DFT results

NbLaPb₂S₂O₄ (Pmm2, no. 25) by DFT (PBEsol) (remark: doubtful: the cell and its end members may not have kept one structure) → energy of mixing from Pb2LaNbO6 and Pb2LaNbS6 in the Pmm2 structure 136.8 meV/atom